First-principles data

monoclinic Ga4Li3RbH4 (space group Pm) by GGA-PBEsol => calculated smallest direct gap 0.164 eV
CsRbCd2SbAs (space group Amm2) by PET-OMAD-S (machine-learned potential) => formation energy -0.40 eV/atom
cubic BiScCa2O6 (space group Fm-3m) by HSE (remark: doubtful) => electron effective mass 0.40 m_e
trigonal V2NbCr3N6 (space group P3m1) by GGA-PBEsol (remark: doubtful) => volume 8.8 Å³/atom
rhombohedral Fe3Mn (space group R-3m) by PET-OMat-S (machine-learned potential) => formation energy 0.05 eV/atom
LiNbO3-type TiMgO3, +2.25% [1-100] uniaxial strain, lateral dimensions fixed by SevenNet-0 (machine-learned potential) => energy relative to the unstrained cell 4.372 meV/atom, uniaxial stress, positive in tension 5.802 GPa
tetragonal GaFeY (space group P4/nmm) by WC => volume 18.4 Å³/atom
trigonal Na2AgCl3 (space group P-3m1) by LDA (remark: without LO-TO splitting) => highest zone-center phonon 249 cm-1